Task: estimate the PBEsol+D3(BJ) result for a neutral In vacancy (next to 4 As) in In2Ga2PAs3 [P3m1] (32-atom cell, from the pure elements) (remark: doubtful: it includes the strain energy of another functional's geometry).
Answer: defect formation energy 2.94 eV

Q: What does DFT-r2SCAN give for Na3WO3F3 [R3]?
A: The E_form is -2.73 eV atom⁻¹.